{"compound": "CdHgZnSe3", "space_group": "#8", "method": "rVV10", "remark": "doubtful: it includes the strain energy of another functional's geometry", "energy of mixing from Hg2ZnSe3 and Cd2ZnSe3 in the P3m1 structure [meV/atom]": 1.823}